First-principles data

crystal; functional; remark; result
gas-phase conversion of AlCl₃ to Al(NH₂NH)Cl₂ via protonolysis by N₂H₄ with release of HCl; ωB97X-D3(BJ); -; "length of the newly formed Al–N bond in the first product 1.80 Å; Mayer bond order (MBO) of the newly formed Al–N bond in the first product 1.52; Hirshfeld charge q(Al) in the first product 0.49 e; H-Cl bond length in the second product (bond formed by the reaction) 1.28 Å; H–Cl Mayer bond order in the second product (new bond) 0.99"
gas-phase reaction Zr(NMe2)(OH)3 → Zr(OH)3 + NMe2; a collision-limit estimate on ωB97M(2)//PBE0-D3(BJ); not checked against measurements; "log10 of an upper bound on the high-pressure rate constant in s⁻¹ at 200 °C -20.5; log10 of an upper bound on the high-pressure rate constant in s⁻¹ at 300 °C -13.7; log10 of an upper bound on the high-pressure rate constant in s⁻¹ at 400 °C -8.9"